Calculated properties

According to HSE06, the lithium uranium sulfide Li3US4 (P2/c) has a calculated band gap of 2.35 eV.